{"compound": "Ga₆HfZr", "space_group": "P4/mmm, No. 123", "system": "tin-for-gallium substitution (next to 8 Ga and 4 Hf), sublattice concentration 1/24", "method": "BLYP", "remark": "doubtful: it includes the strain energy of another functional's geometry", "energy of substitution [eV]": 1.16}
{"compound": "CdHg₃STe₃", "space_group": "Amm2, No. 38", "system": "antimony-for-sulfur substitution, sublattice concentration 1/4", "method": "PET-OMat-S (machine-learned potential)", "energy of substitution [eV]": 0.87}
{"compound": "CoP₂SrV", "space_group": "I-4m2, No. 119", "system": "copper-for-cobalt substitution, sublattice concentration 1/5", "method": "r2SCAN+rVV10", "remark": "doubtful: it includes the strain energy of another functional's geometry", "energy of substitution [eV]": 0.16}
{"compound": "Ir₃Si₅Y₂", "space_group": "C2/c, No. 15", "system": "aluminum-for-silicon substitution (site 1 of 3), sublattice concentration 1/20", "method": "PET-OMAD-S (machine-learned potential)", "energy of substitution [eV]": 0.36}
{"compound": "BaCu₄Se₃", "space_group": "Cmcm, No. 63", "system": "arsenic-for-selenium substitution (6-fold site), sublattice concentration 1/12", "method": "DFT-PBEsol", "energy of substitution [eV]": 0.58}
{"compound": "niobium(V) oxide", "space_group": "P-1, No. 2", "system": "germanium-for-niobium substitution, sublattice concentration 1/8", "method": "PET-OMat-S (machine-learned potential)", "energy of substitution [eV]": 5.57}
{"compound": "Ga₂S₂Se", "space_group": "I4₁md, No. 109", "system": "mercury-for-gallium substitution, sublattice concentration 1/12", "method": "SevenNet-0 (machine-learned potential)", "energy of substitution [eV]": 1.63}
{"compound": "CGaNSc₃", "space_group": "P-3m1, No. 164", "system": "hafnium-for-scandium substitution (next to 3 C), sublattice concentration 1/18", "method": "DFT-HSE06", "energy of substitution [eV]": -1.38}
{"compound": "strontium pyrotantalate", "space_group": "Cmcm, No. 63", "system": "yttrium-for-strontium substitution (12-fold site), sublattice concentration 1/8", "method": "TM", "remark": "doubtful: it includes the strain energy of another functional's geometry", "energy of substitution [eV]": 0.80}
{"compound": "hexagonal InGaO3", "space_group": "P63/mmc", "system": "Hg substituting for In, 1 in 8", "method": "r2SCAN+D3(BJ)", "energy of substitution [eV]": 5.21}
{"compound": "Al₂As₅Ga₆N₃", "space_group": "P1, No. 1", "system": "phosphorus-for-nitrogen substitution (site 2 of 3), sublattice concentration 1/6", "method": "DFT-HSE06", "remark": "doubtful: it includes the strain energy of another functional's geometry", "energy of substitution [eV]": -0.14}
{"compound": "B₃ReU", "space_group": "P6₃/mmc, No. 194", "system": "zirconium-for-uranium substitution, sublattice concentration 1/6", "method": "DFT-HSE06", "remark": "doubtful: it includes the strain energy of another functional's geometry", "energy of substitution [eV]": -0.13}
{"compound": "Co₅LaP₃", "space_group": "Cmcm, No. 63", "system": "arsenic-for-phosphorus substitution (6-fold site), sublattice concentration 1/12", "method": "optPBE-vdW", "energy of substitution [eV]": 0.80}
{"compound": "KNN", "space_group": "Pm, No. 6", "system": "lithium-for-potassium substitution, sublattice concentration 1/4", "method": "DFT-PBEsol", "energy of substitution [eV]": 0.26}
{"compound": "Hf₅Zn", "space_group": "Cmmm, No. 65", "system": "molybdenum-for-hafnium substitution (site 1 of 3), sublattice concentration 1/30", "method": "DFT-r2SCAN", "energy of substitution [eV]": 0.10}
{"compound": "double perovskite GeLa₂MgO₆", "system": "strontium-for-lanthanum substitution, sublattice concentration 1/6", "method": "r2SCAN+D3(BJ)", "energy of substitution [eV]": 3.89}
{"compound": "AlBiO₃", "space_group": "P4mm, No. 99", "system": "germanium-for-bismuth substitution, sublattice concentration 1/8", "method": "DFT-r2SCAN", "energy of substitution [eV]": 1.37}
{"compound": "Al₈As₅PSb₂", "space_group": "Cm, No. 8", "system": "zinc-for-aluminum substitution (site 3 of 8), sublattice concentration 1/24", "method": "rSCAN", "remark": "doubtful: it includes the strain energy of another functional's geometry", "energy of substitution [eV]": 1.10}
{"compound": "CaY2O4", "space_group": "Cmcm", "system": "Sr substituting for Y, 1 in 8", "method": "r2SCAN+D3(BJ)", "energy of substitution [eV]": 4.78}
{"compound": "blue gold (AuIn₂)", "system": "nickel-for-indium substitution, sublattice concentration 1/16", "method": "DFT-PBEsol", "remark": "doubtful", "energy of substitution [eV]": 1.43}
{"compound": "Cu₂S₂SiTe₂Zn", "space_group": "Fmm2, No. 42", "system": "chlorine-for-sulfur substitution, sublattice concentration 1/8", "method": "DFT-r2SCAN", "energy of substitution [eV]": 0.71}
{"compound": "Hg₂Se₃Zn", "space_group": "P3m1, No. 156", "system": "iodine-for-selenium substitution (next to 4 Hg), sublattice concentration 1/12", "method": "SG4", "remark": "doubtful", "energy of substitution [eV]": 0.34}
{"compound": "AsIn₇N₆", "space_group": "P1, No. 1", "system": "sulfur-for-nitrogen substitution (site 3 of 6), sublattice concentration 1/12", "method": "DFT-HSE06", "energy of substitution [eV]": -0.86}
{"compound": "Sb₄V₅", "space_group": "I4/m, No. 87", "system": "tungsten-for-vanadium substitution (12-fold site), sublattice concentration 1/15", "method": "DFT (LDA)", "remark": "doubtful: it includes the strain energy of another functional's geometry", "energy of substitution [eV]": 0.12}
{"compound": "Al₃BaFe", "space_group": "Pm-3m, No. 221", "system": "manganese-for-iron substitution, sublattice concentration 1/7", "method": "DFT-HSE06", "remark": "doubtful: it includes the strain energy of another functional's geometry", "energy of substitution [eV]": 0.70}
{"compound": "MoN₂V", "space_group": "P-6m2, No. 187", "system": "tantalum-for-vanadium substitution, sublattice concentration 1/9", "method": "DFT-r2SCAN", "energy of substitution [eV]": 0.36}
{"compound": "Ga₂Hf₆Ru", "space_group": "P-62m, No. 189", "system": "germanium-for-gallium substitution, sublattice concentration 1/6", "method": "DFT-HSE06", "energy of substitution [eV]": -0.64}
{"compound": "CuMgPd₂", "space_group": "P4/mmm, No. 123", "system": "cobalt-for-palladium substitution, sublattice concentration 1/16", "method": "PET-OMat-S (machine-learned potential)", "remark": "doubtful: it relaxed to a cell whose proportions differ from the given one's by over 8%", "energy of substitution [eV]": 1.73}
{"compound": "AlCdCuTe₃", "space_group": "Cm, No. 8", "system": "lead-for-copper substitution, sublattice concentration 1/6", "method": "DFT (LDA)", "remark": "doubtful: it includes the strain energy of another functional's geometry", "energy of substitution [eV]": 1.45}
{"compound": "Ag₂Pd₉Sc", "space_group": "P4/mmm, No. 123", "system": "copper-for-silver substitution, sublattice concentration 1/8", "method": "DFT-HSE06", "remark": "doubtful: it includes the strain energy of another functional's geometry", "energy of substitution [eV]": -0.10}
{"compound": "Nb₂S₅Se₃W₂", "space_group": "P1, No. 1", "system": "antimony-for-selenium substitution (site 3 of 3), sublattice concentration 1/6", "method": "vdW-DF", "remark": "doubtful: it includes the strain energy of another functional's geometry", "energy of substitution [eV]": 2.04}
{"compound": "WP2", "space_group": "Cmc21", "system": "Zn substituting for W, 1 in 12", "method": "N12", "remark": "doubtful: it includes the strain energy of another functional's geometry", "energy of substitution [eV]": 3.42}